First-principles data

Ta replacing Zr (Ta_Zr) in ZrTiN2 in No. 187 (25% Ta doping) was studied in TPSS, where its density of states within about 0.4 eV of the Fermi level equals 0.365 states/eV per atom.
Within PBE, a neutral N vacancy in TaMoCN in P3m1 (36-atom cell) is found to have a density of states within about 0.4 eV of the Fermi level of 0.387 states/eV per atom.